Formula, Symmetry, Method, Result
Sr2ScAlS5, Cmc2_1, DFT-r2SCAN, bulk over shear modulus 1.74; longitudinal sound speed 5.27 km/s; transverse sound speed 3.01 km/s; mean sound speed 3.34 km/s; Debye temperature 350 K; minimum lattice thermal conductivity 0.78 W/(m K)
Y6Co2Ga, Immm, DFT-r2SCAN, formation energy -0.22 eV per atom